We ran rVV10 on xenon in #225 and found that its calculated smallest direct gap is 5.725 eV. Measurements on Xe (solid, Fm-3m) find a band gap of 9.3 eV (55 K).